Crystal  Symmetry  System  Theory  Remark  Result
monoclinic HfO₂  -  Mg_Hf-Sc_Hf complex, charge -1, atom: Sc with 6 O at 2.07 to 2.25 Å, part of the defect  PBEsol ΔSCF on r2SCAN geometries  such values missed their lab check, which had only other elements  Sc 2p XPS chemical shift vs. Sc on the Hf site (q = -1) 0.07 eV
MgO  Fm3̄m, cubic  Li_Mg-Sc_Mg complex, charge 0, atom: Sc with 6 O at 2.06 to 2.15 Å, part of the defect  HSE06 ΔSCF on r2SCAN geometries  such values missed their lab check, which had only other elements  Sc 2p XPS chemical shift vs. Sc on the Mg site (q = +1) -0.48 eV